Calculated properties

Task: estimate the GGA-PBE result for wurtzite SnC (P63mc).
Answer: calculated minimum direct band gap 0.818 eV